{"compound": "cubic IrCeSi", "space_group": "P213, No. 198", "method": "r2SCAN meta-GGA", "average net Bader charge per Ce atom [e]": 1.56, "average net Bader charge per Ir atom [e]": -2.43, "average net Bader charge per Si atom [e]": 0.87}
{"compound": "tetragonal Al2Zn2Ca", "space_group": "I4/mmm, No. 139", "method": "r2SCAN meta-GGA", "average net Bader charge per Ca atom [e]": 1.38, "average net Bader charge per Zn atom [e]": -1.35, "average net Bader charge per Al atom [e]": 0.66}
{"compound": "tetragonal SrBaOTe", "space_group": "P4/nmm, No. 129", "method": "r²SCAN+rVV10", "average net Bader charge per Ba atom [e]": 1.39, "average net Bader charge per Sr atom [e]": 1.53, "average net Bader charge per O atom [e]": -1.50, "average net Bader charge per Te atom [e]": -1.42}
{"compound": "tetragonal ZnAg2La3", "space_group": "P4/mmm, No. 123", "method": "r2SCAN meta-GGA", "average net Bader charge per La atom [e]": 1.25, "average net Bader charge per Ag atom [e]": -1.28, "average net Bader charge per Zn atom [e]": -1.19}